DFT results

bixbyite In₂O₃, vacancy–H complex (V(In)–Hᵢ), charge -1, spin 1/2, on the In site with 6 O at a mean 2.19 Å, about C1 symmetry, nucleus: In with 6 O at 2.09 to 2.21 Å, 2.18 Å from the atom with the most spin
functional: HSE06 hybrid DFT
remark: this charge is never the stable one; the isotropic part lacks core polarization
A_iso(¹¹⁵In): -103 MHz
b(¹¹⁵In) (A∥ = a + 2b): -3.01 MHz